Simulation summary

FePt<sub>5</sub> (P-62m), substitutional manganese impurity at the iron site, 1 in 6 by r²SCAN+rVV10 -> density of states within about 0.4 eV of the Fermi level 0.897 states/eV per atom, spin polarisation near the Fermi level -11.73 %, net spin moment of the cell 32.47 μB, largest spin moment on one atom 4.127 μB
NbRu<sub>2</sub>Al (Fm-3m) by SCAN -> density of states within about 0.4 eV of the Fermi level 0.064 states/eV per atom
ordered HfTa<sub>0.5</sub>Nb<sub>0.5</sub>C<sub>2</sub> (R-3m) by optB88-vdW (remark: doubtful: the average over energy may be far from the value at the Fermi level itself, and can even change the other way) -> density of states within about 0.4 eV of the Fermi level 0.288 states/eV per atom
La2GaAl5 (Amm2), Cd substituting for Ga, 1 in 4 by DFT (LDA) -> density of states within about 0.4 eV of the Fermi level 0.358 states/eV per atom
TiO (Pm), substitutional sulfur impurity at the oxygen site (site 1 of 9), 1 in 18 by DFT-PBEsol -> density of states within about 0.4 eV of the Fermi level 0.364 states/eV per atom
SrYPt<sub>2</sub>P<sub>2</sub> (P-3m1), substitutional arsenic impurity at the phosphorus site, 1 in 8 by DFT-PBEsol -> density of states within about 0.4 eV of the Fermi level 0.355 states/eV per atom
TiMoCN (P3), neutral C vacancy, 36-atom cell by DFT (r2SCAN) -> density of states within about 0.4 eV of the Fermi level 0.377 states/eV per atom
LaRuFeSi<sub>2</sub> (I-4m2) by vdW-DF3-opt2 -> density of states within about 0.4 eV of the Fermi level 0.664 states/eV per atom
Ti<sub>4</sub>MnSe<sub>8</sub> (R-3m) by v2-sregTM -> density of states within about 0.4 eV of the Fermi level 0.521 states/eV per atom, spin polarisation near the Fermi level -0.90 %, largest spin moment on one atom 4.088 μB
Au<sub>5</sub>Ag (Amm2) by DFT (LDA) (remark: doubtful) -> density of states within about 0.4 eV of the Fermi level 0.300 states/eV per atom
Zr<sub>4</sub>PtSi (P4/mcc), substitutional tantalum impurity at the zirconium site, 6.25% Ta by rMS-RPBEl -> density of states within about 0.4 eV of the Fermi level 0.957 states/eV per atom
Mg<sub>2</sub>NiAg (Fm-3m) by DFT (r2SCAN) -> density of states within about 0.4 eV of the Fermi level 0.409 states/eV per atom
PtCu<sub>3</sub> (P6<sub>3</sub>/mmc) by OFR2 -> density of states within about 0.4 eV of the Fermi level 0.412 states/eV per atom
Au<sub>3</sub>In<sub>4</sub>Sn<sub>2</sub> (I-4m2), neutral vacancy on the gold sublattice (next to 4 In and 4 Sn), 45-atom cell by HISS -> density of states within about 0.4 eV of the Fermi level 0.310 states/eV per atom
ScAu<sub>8</sub>Ga<sub>2</sub> (C2/m) by DFT (r2SCAN) -> density of states within about 0.4 eV of the Fermi level 0.280 states/eV per atom
Fe<sub>2</sub>Pt<sub>3</sub>Ni<sub>3</sub> (Pmmm), neutral platinum-on-nickel antisite defect (site 3 of 3), 32-atom cell by DFT (r2SCAN) -> density of states within about 0.4 eV of the Fermi level 0.626 states/eV per atom, spin polarisation near the Fermi level -56.62 %, net spin moment of the cell 41.23 μB, largest spin moment on one atom 3.435 μB
Y<sub>2</sub>Pd<sub>4</sub>GaGe<sub>3</sub> (C222) by DFT (r2SCAN) -> density of states within about 0.4 eV of the Fermi level 0.464 states/eV per atom
MgRh<sub>4</sub>In<sub>3</sub> (I4/mmm), neutral magnesium-on-indium antisite defect (site 1 of 2), 32-atom cell by EV93 -> density of states within about 0.4 eV of the Fermi level 0.269 states/eV per atom
Cu<sub>2</sub>VSe<sub>4</sub> (P-42m) by DFT (LDA) -> density of states within about 0.4 eV of the Fermi level 0.628 states/eV per atom
Ta<sub>3</sub>WCo<sub>8</sub> (P3m1), substitutional hafnium impurity at the tantalum site (next to 12 Co, 1 Ta and 3 W), 1 in 9 by SG4 -> density of states within about 0.4 eV of the Fermi level 1.465 states/eV per atom
Fe4Co6Ni5Pd (P1) by DFT-PBEsol -> density of states within about 0.4 eV of the Fermi level 1.166 states/eV per atom, spin polarisation near the Fermi level -48.90 %, largest spin moment on one atom 2.505 μB
ZrRu<sub>35</sub> (P-6m2) by TM -> density of states within about 0.4 eV of the Fermi level 0.845 states/eV per atom
AgCu<sub>6</sub>In (P-6m2), neutral hydrogen interstitial, 24-atom cell by BEEF-vdW -> density of states within about 0.4 eV of the Fermi level 0.247 states/eV per atom
LaZn<sub>2</sub>GaGe (Cmme) by SOGGA -> density of states within about 0.4 eV of the Fermi level 0.252 states/eV per atom